r2SCAN+rVV10 run on GaAs (111)A (clean, 2x2 reconstruction), neutral Cd atom on Ga's site, 1.66 nm² cell finished: q_Bader(Cd), first atomic layer = 0.48 e, Cd Bader charge, third atomic layer = 0.49 e, Cd Bader charge (5th atomic layer) = 0.52 e